[r²SCAN+U] Ni3Y8CaF32 (space group C2/m, #12) (remark: the magnetic order is undecided): magnetic moment = 0.05 μB/atom
[r2SCAN] copper(I) fluoride (CuF) (space group Fm-3m, #225) (remark: the magnetic order is undecided): magnetic moment = 0.03 μB/atom
[r2SCAN] AlCuSeS (space group I212121, #24): magnetic moment = 0.00 μB/atom
[r2SCAN] calcium titanate-type magnesium aluminate: magnetic moment = 0.00 μB/atom
[r²SCAN+rVV10] CrSbSe4 (space group P2/m, #10) (remark: the magnetic order is undecided): magnetic moment = 0.00 μB/atom
[HSE06+D3] Pt4Te3Cl4 (space group P-1, #2): magnetic moment = 0.00 μB/atom
[r²SCAN+U+rVV10] MnKRbCl4 (space group P21/m, #11) (remark: the magnetic order is undecided): magnetic moment = 0.00 μB/atom
[r2SCAN] yttrium oxide (Y2O3) (space group R-3, #148): magnetic moment = 0.00 μB/atom
[r2SCAN] yttrium disilicide (YSi2) (space group I4/mmm, #139) (remark: the magnetic order is undecided): magnetic moment = 0.17 μB/atom
[r2SCAN] Pd5Se8 (space group P-1): magnetic moment = 0.00 μB/atom
[r2SCAN] RhHoSb (space group Pnma, #62) (remark: 4f moments left out): magnetic moment = 0.00 μB/atom
[r²SCAN+rVV10] In2Mg2Te5 (space group C2, #5): magnetic moment = 0.00 μB/atom